Simulation summary

Q: What does HSE06 give for a (11-20) slab of Br6 Cd1 Cs1 Sc1 [P312] (d_slab = 3.5 Å) (remark: doubtful: it includes the strain energy of another functional's geometry)?
A: The surface energy σ is 0.09 J/m².

Task: estimate the LDA result for a (10-10) slab of Br6 Ca2 Pb1 [P-31m] (d_slab = 12.6 Å) (remark: doubtful: it includes the strain energy of another functional's geometry).
Answer: surface energy σ 0.43 J/m²

Q: What does vdW-DF-cx give for a (110) slab of Ag3 Al3 Cu1 [I4mm] (d_slab = 4.2 Å) (remark: doubtful: it includes the strain energy of another functional's geometry)?
A: The surface energy σ is 1.30 J/m².

Q: What does HSE06 give for a (100) slab of Mg1 Pt2 Sc2 [P4/mbm] (d_slab = 14.9 Å) (remark: doubtful: it includes the strain energy of another functional's geometry)?
A: The surface energy σ is 1.56 J/m².

Q: What does PET-MAD-S 1.6+D3(BJ) (machine-learned potential) give for a (110) slab of Ba2 Mg1 O6 S1 [Fm-3m] (d_slab = 11.0 Å)?
A: The surface energy σ is 1.48 J/m².

Q: What does HISS give for the (100) surface of CaNi2Ga2 [P4/nmm] (8.2 Å film) (remark: doubtful: it includes the strain energy of another functional's geometry)?
A: The surface energy σ is 1.21 J/m².

Task: estimate the SevenNet-l3i5 (machine-learned potential) result for a (10-10) slab of Pt2 Sc3 [P-3m1] (d_slab = 3.9 Å).
Answer: surface energy σ 1.31 J/m²

Task: estimate the PET-OMat-S (machine-learned potential) result for a (10-11) slab of Fe7 Zr6 [R-3m] (d_slab = 8.5 Å).
Answer: surface energy σ 1.95 J/m²

Task: estimate the HSE06 result for a (100) slab of As2 Ir2 Sr1 [I4/mmm] (d_slab = 8.1 Å) (remark: doubtful: it includes the strain energy of another functional's geometry).
Answer: surface energy σ 0.87 J/m²

Task: estimate the PBEsol result for the (100) surface of Pd2AuGa2 [P4/mbm] (10.7 Å film).
Answer: surface energy σ 1.41 J/m²

Task: estimate the PBEsol result for a (10-10) slab of Mo3 Ta4 W2 [P-3m1] (d_slab = 7.8 Å).
Answer: surface energy σ 3.48 J/m²

Task: estimate the r2SCAN result for a (101) slab of Au1 Nb2 Ta3 [P4/mmm] (d_slab = 12.6 Å).
Answer: surface energy σ 2.47 J/m²

Task: estimate the HSE06 result for a (100) slab of Mo4 V1 [C2/m] (d_slab = 6.3 Å) (remark: doubtful: it includes the strain energy of another functional's geometry).
Answer: surface energy σ 3.33 J/m²

Q: What does PET-MAD-S 1.6 (machine-learned potential) give for a (001) slab of Cd1 Ge1 K2 Se4 [I-42m] (d_slab = 16.9 Å)?
A: The surface energy σ is 0.74 J/m².

Task: estimate the r2SCAN result for the (100) surface of FeIr2Ni [I-4m2] (3.6 Å film) (remark: doubtful: it includes the strain energy of another functional's geometry).
Answer: surface energy σ 2.52 J/m²

Task: estimate the r2SCAN result for a (001) slab of Ir1 Ru1 [Pmma] (d_slab = 9.4 Å).
Answer: surface energy σ 3.05 J/m²

Task: estimate the r2SCAN result for a (110) slab of V1 W3 [Fm-3m] (d_slab = 8.8 Å).
Answer: surface energy σ 3.42 J/m²

Task: estimate the r2SCAN result for the (001) surface of YIr4Ga6 [I-42m] (13.8 Å film).
Answer: surface energy σ 1.73 J/m²

Q: What does r2SCAN give for a (10-10) slab of Ga1 Mg2 [P-62m] (d_slab = 13.4 Å)?
A: The surface energy σ is 0.82 J/m².

Q: What does PBEsol give for a (111) slab of C1 Ga2 Ti6 [Fm-3m] (d_slab = 9.4 Å)?
A: The surface energy σ is 2.04 J/m².

Task: estimate the r2SCAN result for a (0001) slab of Al4 Cu2 Fe1 [R-3m] (d_slab = 13.2 Å) (remark: doubtful: the reference from which the result counts may be unsound).
Answer: surface energy σ 1.39 J/m²

Q: What does r2SCAN+SOC give for a (110) slab of Mo5 Pt4 [I4/mmm] (d_slab = 17.7 Å) (remark: doubtful: it includes the strain energy of another functional's geometry)?
A: The surface energy σ is 2.31 J/m².

Q: What does r2SCAN give for the (110) surface of FePdAl2 [P4/mmm] (6.2 Å film) (remark: doubtful: it includes the strain energy of another functional's geometry)?
A: The surface energy σ is 1.75 J/m².

Q: What does PBEsol give for a (100) slab of Cu1 Ir3 Zn4 [I4/mmm] (d_slab = 6.3 Å)?
A: The surface energy σ is 1.91 J/m².

Task: estimate the TM result for the (0001) surface of PtAg [R-3m] (9.4 Å film) (remark: doubtful: it includes the strain energy of another functional's geometry).
Answer: surface energy σ 1.37 J/m²

Q: What does vdW-DF3-opt2 give for a (010) slab of Hf2 Ni1 Si2 [C2/m] (d_slab = 7.7 Å) (remark: doubtful: it includes the strain energy of another functional's geometry)?
A: The surface energy σ is 2.62 J/m².

Q: What does MACE-MPA-0 (machine-learned potential) give for the (0001) surface of Au2AgZn4 [R-3m] (20.7 Å film)?
A: The surface energy σ is 0.71 J/m².

Q: What does r2SCAN give for a (110) slab of Ag1 Al2 Ti1 [P4mm] (d_slab = 4.2 Å)?
A: The surface energy σ is 1.33 J/m².

Task: estimate the HSE06 result for a (10-10) slab of Al2 C1 In1 [P6_3/mmc] (d_slab = 5.4 Å) (remark: doubtful: it includes the strain energy of another functional's geometry).
Answer: surface energy σ 0.95 J/m²

Task: estimate the SCAN+rVV10 result for a (10-11) slab of Au1 Co2 Sn4 [R-3m] (d_slab = 10.7 Å) (remark: doubtful: it includes the strain energy of another functional's geometry).
Answer: surface energy σ 1.17 J/m²

Task: estimate the HSE03 result for a (11-20) slab of La1 Rh1 Sr2 [R3m] (d_slab = 4.1 Å) (remark: doubtful: it includes the strain energy of another functional's geometry).
Answer: surface energy σ 0.39 J/m²

Q: What does LDA give for a (010) slab of Br5 Li3 Tl2 [C2/m] (d_slab = 8.3 Å) (remark: doubtful: it includes the strain energy of another functional's geometry)?
A: The surface energy σ is 0.31 J/m².